{"formula": "SrCaU2O8", "sg": "R-3m", "xc": "r2SCAN meta-GGA", "density [g cm⁻³]": 7.66, "decomposition energy (negative if stable) [meV/atom]": 1, "cohesion energy [eV atom⁻¹]": 6.59}
{"formula": "Ba3Mg4Ag2", "sg": "I4/mcm", "xc": "r²SCAN+rVV10", "remark": "the magnetic order is undecided", "maximum atomic magnetic moment μ_max [Bohr magnetons]": 0.07, "magnetization [T]": 0.02, "magnitude of the spin polarisation P at the Fermi energy [%]": 4}
{"formula": "Zn26CrO27", "sg": "Fm-3m", "xc": "r²SCANh", "volume per atom [A^3/atom]": 9.7}
{"formula": "TlTaNb12O33", "sg": "Pmmm", "xc": "r2SCAN meta-GGA", "B_0 [GPa]": 74}
{"formula": "Cu2AlO4", "sg": "Fd-3m", "case": "(100)-oriented surface", "xc": "r2SCAN meta-GGA", "E_surf [J/m²]": 0.80}
{"formula": "CePt2O4", "sg": "I41/a", "xc": "r²SCAN+U", "remark": "the magnetic order is undecided", "magnetization M [μB per atom]": 0.08}
{"formula": "Ra2Ta2O7", "sg": "Cmcm", "xc": "r²SCAN+rVV10", "volume per atom [A^3/atom]": 15.0}
{"formula": "Ag7Bi8As9", "sg": "Pm", "xc": "r²SCAN+rVV10", "volume per atom [A^3/atom]": 24.3}